Calculations on amorphous Ge26Se60Te14 with r2SCAN+rVV10 (remark: a learned potential made the glass) yield a density of 4.458 g/cc, a modulus of elasticity of 17.1 GPa, a mean coordination number ⟨r⟩ of 2.54, a mean nearest-neighbour bond distance of 2.429 Å and a ΔE_form of -0.141 eV per atom.
Calculations on amorphous Ge25Sb20In16Se39 with r2SCAN with HSE06's shift (remark: a learned potential made the glass; this method failed a lab check: Tauc gap, between like materials) yield a calculated Tauc gap of 0.431 eV.
With r2SCAN meta-GGA, we obtain for amorphous Sn70Ga16Hf14 oxide (remark: a learned potential made the glass) a DC dielectric constant of 15.5.
With r2SCAN with HSE06's shift, we obtain for amorphous Sn39In22Zn22Al17 oxide (remark: a learned potential made the glass) a n(633 nm) of 2.004.
Calculations on melt-quenched amorphous Si–Zn–O (23.4 at.% Si, 14.9 at.% Zn and 61.7 at.% O) with r2SCAN+rVV10 (remark: a learned potential made the glass) yield a density of 3.183 g/cc, a modulus of elasticity of 64.0 GPa, an average cation CN of 4.02, a mean nearest-neighbour bond distance of 1.762 Å and a ΔE_form of -2.52 eV per atom.
With r2SCAN meta-GGA, we obtain for melt-quenched amorphous GeSiTeSe (atomic ratio Ge:Si:Te:Se = 20:14:24:42) (remark: a learned potential made the glass) a DC dielectric constant of 12.1.
With r2SCAN+rVV10, we obtain for melt-quenched amorphous Sn–In–Ge–Si–O (11.6 at.% Sn, 10.2 at.% In, 8.8 at.% Ge, 4.6 at.% Si and 65 at.% O) (remark: a learned potential made the glass) a density of 5.547 g/cc, a modulus of elasticity of 99.4 GPa, an average cation CN of 5.17, a mean nearest-neighbour bond distance of 1.992 Å and a ΔE_form of -1.90 eV per atom.
Calculations on melt-quenched amorphous Y–Ti–O (25.6 at.% Y, 12 at.% Ti and 62.4 at.% O) with r2SCAN with HSE06's shift (remark: a learned potential made the glass) yield a calculated Tauc gap of 4.57 eV and a n(633 nm) of 2.107.
Calculations on melt-quenched amorphous GeSe (atomic ratio Ge:Se = 38:62) with r2SCAN meta-GGA (remark: a learned potential made the glass) yield a DC dielectric constant of 11.6.
Calculations on melt-quenched amorphous GaTeSe (atomic ratio Ga:Te:Se = 7:85:8) with r2SCAN with HSE06's shift (remark: a learned potential made the glass) yield a n(1550 nm) of 4.626.
Calculations on melt-quenched amorphous AsSbSe (atomic ratio As:Sb:Se = 40:11:49) with r2SCAN meta-GGA (remark: a learned potential made the glass) yield a DC dielectric constant of 16.7.
Calculations on melt-quenched amorphous Al–Si–Y–Ca–O (18.6 at.% Al, 11.8 at.% Si, 5.7 at.% Y, 1.9 at.% Ca and 62 at.% O) with r2SCAN with HSE06's shift (remark: a learned potential made the glass) yield a calculated Tauc gap of 6.19 eV and a n(633 nm) of 1.660.